Calculated properties

crystal  symmetry  system  method  net magnetic moment [μB per atom]
CsCl-type CoSi  Pm-3m  -0.8% uniaxial strain along [001]  WC  0.25
FeIn2  Fddd  fixed OsIn2 cell  DFT (r2SCAN)  0.76
KSmO2  R-3m  [11-20] axis strained by +2.25%, remaining dimensions unchanged  DFT (PBEsol)  1.25
FePtO3  Cmmm  -  DFT (PBEsol)  0.60
GdO2  C2/m  -  DFT (r2SCAN)  2.33
MnFe4Pd4Ni  P4mm  -  MS1  1.81
Eu2Rh2Al8SiGe3  I4mm  at 8 GPa  DFT (PBEsol)  0.85
InGa2TiP4  P-42m  fixed InGa2AlP4 cell  HLE17  0.12